compound & symmetry & case & theory & E$_{form}$ [eV per atom] \\
\hline
Sb$_{7}$Te & P3m1 & - & r2SCAN+rVV10 & 0.09 \\
KVO$_{3}$·H$_{2}$O & Pna2$_{1}$ & - & DFT-r2SCAN & -1.97 \\
InSbSe3 & P21/m & - & r2SCAN+rVV10 & -0.48 \\
Al4GeO8 & P21/c & - & DFT-r2SCAN & -2.94 \\
Ag$_{5}$Au$_{2}$In$_{5}$(SO$_{4}$)$_{12}$ & P-1 & - & DFT-HSE06 & -1.25 \\
SrSnTe$_{2}$ & R-3m & - & r2SCAN+rVV10 & -1.10 \\
InVO4 & Cmcm & - & DFT-HSE06 & -2.13 \\
AgPb$_{2}$Nb$_{3}$O$_{10}$ & I4$_{1}$/amd & - & DFT-r2SCAN & -2.30 \\
ThCo$_{3}$ & Cmcm & NSP calculation & DFT-r2SCAN & 0.24 \\
Ta2Te2O11 & Pnma & - & DFT-r2SCAN & -1.93 \\
HfTi$_{2}$Ga & Cmcm & - & DFT-r2SCAN & -0.30 \\
MnSiTe$_{3}$ & C2/m & - & DFT-r2SCAN & -0.30 \\